Computed values

Crystal, Case, Method, ΔE_vac vs. the unmodified surface (referenced to the potential deep in the slab) [eV]
"initially unmodified, bare monoclinic HfO₂(1̄11) in which 6.9 O per square nanometre have each given way to 2 F", 1.31 nm² cell, r2SCAN+rVV10, 2.60